| Formula | Symmetry | Case | Theory | Remark | Result |
|---|---|---|---|---|---|
| hexagonal niobium diboride (NbB2) | P6/mmm, no. 191 | interstitial tungsten diffusion | r²SCAN | not checked against measurements; the ideal crystal is unstable in this method | relative energy of the true interstitial configuration, referenced to the most stable configuration with the atom on a host site 1.16 eV |
| (0001)-oriented hexagonal La2O3 with a hydroxylated surface (OH coverage: 10.0 nm⁻²) | - | band of the antisymmetric La-O stretch of O bonded to Hf and three La (mixed with the Hf-O stretch of OH bonded to Hf and two La; skeletal bend at La bonded to eight O; one mode per cell) at the reacting site before the step O-HfCl3* + H2O → O-HfCl2(OH)* + HCl (earlier: HfCl4 binds at O-H and loses Cl as HCl), cell area 1.2 nm² | r2SCAN+rVV10 | one of several forms of this termination | bond length averaged over the stretching bonds 2.490 Å; longitudinal interatomic force constant (Cartesian IFC) of the bond 1.1 eV/Å²; fraction of the band's vibrational character from the assigned motion 27 % |
| hydroxylated anatase TiO2(001) surface (4.7 terminal OH/nm²) | - | surface O atom (bonded to H and Ti, and to Ga of the adsorbate; donating an H bond to O; 0.1 Å below the adsorbate-free surface's top heavy atom) beside intact adsorbed GaMe3, at a coverage of 0.78/nm² | r2SCAN ΔSCF on r2SCAN+rVV10 geometries | its lab check passed, but had no case like this; the real surface's full reconstruction is left out | O 1s core ionization energy (relative to the vacuum level of the surface with no adsorbate, calibrated using one experimental peak) 536.53 eV; O 1s BE shift from the substrate signal 0.88 eV; O 1s BE shift from the substrate line (initial-state part only) -0.01 eV; core-hole screening contribution to the O 1s BE shift relative to the substrate signal 0.89 eV |
| zinc-blende GaSb | F-43m | Ga on Sb's site next to Ga on Sb's site, in its lowest form at each charge | HSE06 | the pair may not be bound; a charge isn't stable at this strain; not checked against measurements | ε(-2/-3) − E_VBM at ΔV/V = +1.5% (hydrostatic) 0.676 eV; charge transition level ε(-2/-3) relative to the VBM at +2% biaxial strain in the (001) plane, most favorable defect orientation 0.553 eV |
| (111) facet of In2O3 in the bixbyite structure, hydroxylated to 3.4 bridging OH per nm² | - | surface O atom (bonded to 3 In, and to Ga of the adsorbate; 0.4 Å below the adsorbate-free surface's top heavy atom) beside the adsorbed product of the step O-H* + GaMe3 → O-GaMe2* + CH4, at a coverage of 0.56/nm² | r2SCAN ΔSCF on r2SCAN+rVV10 geometries | its lab check passed, but had no case like this; the product may have lower forms | O 1s core ionization energy (relative to the vacuum level of the surface with no adsorbate, calibrated using one experimental peak) 534.19 eV; O 1s BE shift from the substrate signal 0.32 eV; O 1s BE shift from the substrate line (initial-state part only) 0.13 eV; core-hole screening contribution to the O 1s BE shift relative to the substrate signal 0.19 eV |
| β-gallium oxide | C2/m, no. 12 | zinc dopant on a gallium site next to a magnesium dopant on a gallium site, charge 0, spin 1, on the Ga site with 4 O at a mean 1.84 Å and the Ga site with 6 O at a mean 2.00 Å, about C1 symmetry, nucleus: Ga with 4 O at 1.81 to 1.89 Å, 1.89 Å from the atom with the most spin | HSE06 | the ground state is unsure; the isotropic part lacks core polarization | gallium-69 hyperfine parameter along the principal axis of weakest coupling -36.6 MHz; ⁶⁹Ga principal hyperfine coupling constant (second largest in magnitude) -37.6 MHz; ⁶⁹Ga principal hyperfine coupling constant (largest in magnitude) -38.8 MHz |
| Ru-substituted 2H-WSe2 (P63/mmc, 4.17% of W replaced, N_Ru = 6.7×10²⁰ cm⁻³) | - | bulk layered crystal, periodic array of neutral dopants, at the undoped r2SCAN+rVV10 lattice, site symmetry mm2 | r2SCAN+rVV10 | not checked against measurements; another form is close in energy, and other methods may prefer it | mean bond distance between the ruthenium atom and its first neighbours 2.497 Å; shortest distance from Ru to an atom in its first coordination shell 2.426 Å; maximum Ru–ligand bond length 2.532 Å; deviation of the ruthenium position from the ideal site 0.30 Å; avg. NN bond length of the replaced host atom (undoped) 2.533 Å; mean lattice strain Δa/a on cell relaxation 0.029 % |
| bare (001) surface of monoclinic HfO2 | - | surface Hf atom (bonded to 6 O; 0.8 Å below the adsorbate-free surface's top heavy atom) beside intact adsorbed HCOOH, at a coverage of 0.95/nm² | HSE06 ΔSCF on r2SCAN+rVV10 geometries | its lab check passed, but had no case like this; the surface is metastable, as it has a lower form; its calibration, in a metal, may not carry over; at best metastable, as a reacted form is lower; a bond of the surface opens; less sure for a transition metal in a compound | Hf 4f7/2 core ionization energy (relative to the vacuum level of the surface with no adsorbate, calibrated using one experimental peak) 22.29 eV |
| gaseous MgPhCl | - | name: chloro(phenyl)magnesium | binary-encounter-Bethe (BEB) theory on Hartree-Fock orbitals with an ωB97M-V threshold | not checked against measurements | total ionisation cross section σ_ion for 10 eV electrons 0.344 Å²; total ionisation cross section σ_ion for 12 eV electrons 1.26 Å²; total ionisation cross section σ_ion for 15 eV electrons 3.58 Å²; total ionisation cross section σ_ion for 20 eV electrons 7.71 Å²; total ionisation cross section σ_ion for 30 eV electrons 13.3 Å²; total ionisation cross section σ_ion for 50 eV electrons 17.7 Å² |
| (0001)-oriented alpha-quartz SiO2 substrate with 9.7 geminal surface hydroxyls per nm² | - | ordered monolayer of the aminosilane C11H19NSi (O-H* + R-SiMe2(NMe2) → O-SiMe2R* + HNMe2, R = benzyl), 2.44 × 10¹⁴ molecules/cm², 2 per cell | rev-vdW-DF2 | this kind of calculation missed its lab check | coating thickness t (highest atom of the surface before coating to highest atom of the monolayer, H ignored) 5.9 Å |
| In-Ga-Zn oxide (amorphous, 1:4:1 metal atomic ratio) | - | O atom (of a hydroxyl; neighbours In at 2.16 Å (which has 6 O), In at 2.45 Å (6 O); H at 0.970 Å; 0.97 Å from the defect) at interstitial H (charge +1; as a hydroxyl; nearest metals In at 2.5 Å, In at 2.7 Å, Ga at 3.0 Å, In at 3.2 Å and In at 3.3 Å), broadening of 1 eV, energy axis shifted so the ZnO peak matches experiment | r2SCAN with a full core hole | such values missed their lab check; a learned potential made the glass | O K-edge onset energy (σ = 0.25 Mb) 532.87 eV; centroid energy of the O K-edge absorption spectrum between 528 and 548 eV 538.80 eV; O K-edge XANES peak energy (peak 1 of 2) 535.4 eV; O K-edge absorption peak energy (2nd of 2 peaks) 539.9 eV |
| wurtzite GaN | P63mc | S on N's site next to a vacancy of Ga, charge 0, spin 1, about C1 symmetry, nucleus: Ga with 4 N at 1.93 to 1.97 Å, 1.93 Å from the atom with the most spin | HSE06 | - | ⁶⁹Ga quadrupolar coupling constant CQ 16.7 MHz; asymmetry parameter of the electric-field-gradient (EFG) tensor 0.22; Voronoi atomic spin population ρ -0.005 electrons; site-projected net spin of s character (PAW sphere) -0.005 electrons; integrated p spin density inside the atomic PAW sphere -0.011 electrons; d-orbital spin population in the atom's PAW sphere 0.008 electrons |